Computed values

* TaZrN$_2$ (space group No. 123): AM05 calculated band gap 0.0 eV
* orthorhombic perovskite TiBaO$_3$, +3% uniaxial strain along [010], other dimensions held: r2SCAN0 calculated band gap 4.9 eV; vs observed: unstrained TiBaO3 (tetragonal, P4mm): band gap = 3.3 eV
* Al$_7$Cu$_3$Co$_2$Ru$_2$ (space group No. 99), +2.4% biaxial strain in the (001) plane, other dimensions held: PBE calculated band gap 0.0 eV
* MgZnO2 (space group R3m), +0.8% biaxial strain in the (0001) plane: PBE calculated band gap 1.5 eV; vs observed: Mg0.5Zn0.5O (alloy): band gap = 4.5 eV (film, metastable solid solution)
* κ-W$_4$Hf$_9$S: PBEsol calculated band gap 0.0 eV
* Te3MoO12 (space group Pmm2): LDA calculated band gap 0.0 eV
* GeS, two-dimensional structure, +2% biaxial strain in its plane: LAK (remark: doubtful: it relaxed to a cell whose proportions differ from the given one's by over 8%) calculated band gap 2.3 eV
* Li$_6$NBr$_3$ (space group No. 225), at 12 GPa: GW (G0W0 from PBE) calculated band gap 3.8 eV
* marcasite-type OsAs$_2$, +1.5% biaxial strain in the (010) plane, other dimensions held: HSE06@PBE calculated band gap 1.2 eV; vs observed: unstrained OsAs2 (Pnnm): optical gap = 0.9 eV (298 K, diffuse reflectance)
* BeCdH$_2$F$_2$ (space group No. 65): LDA calculated band gap 3.0 eV
* Pt5InAs (space group P4/mmm), on the lattice of Pt5InSi: PBEsol calculated band gap 0.0 eV
* ZrSe$_2$, two-dimensional structure: HSE06@PBE calculated band gap 1.4 eV
* InTlHg$_4$Sr$_2$ (space group No. 166): LAK calculated band gap 0.0 eV
* NiPtGe$_2$ (space group No. 11): PW91 calculated band gap 0.0 eV
* NiPdGe$_2$ (space group No. 31), +1% uniaxial strain along [001]: r2SCAN calculated band gap 0.0 eV
* NbAlN2 (space group P-3m1), +2.4% biaxial strain in the (0001) plane, other dimensions held: PBE calculated band gap 0.0 eV
* In$_2$SeS (space group No. 11): r2SCAN+D3(BJ) calculated band gap 1.0 eV
* MoW$_2$O$_9$ (space group No. 65): r2SCAN calculated band gap 0.6 eV
* SnZrSr$_2$O$_6$ (space group No. 87): PBE0@PBE calculated band gap 6.4 eV
* SnFe$_4$Zr$_2$C (space group No. 123): PBEsol calculated band gap 0.0 eV
* Al$_2$YLaO$_6$ (space group No. 121), +1% uniaxial strain along [001], other dimensions held: PBEsol calculated band gap 3.5 eV
* MoWO$_6$ (space group No. 35), -1.5% uniaxial strain along [001]: HSE06@PBE calculated band gap 3.0 eV
* VAsO5 (space group P-1), +1% biaxial strain in the (001) plane: r2SCANh calculated band gap 2.4 eV
* MoW$_2$NbSe$_8$ (space group No. 156), -3.6% biaxial strain in the (0001) plane, other dimensions held: PBE+D3(BJ) calculated band gap 0.0 eV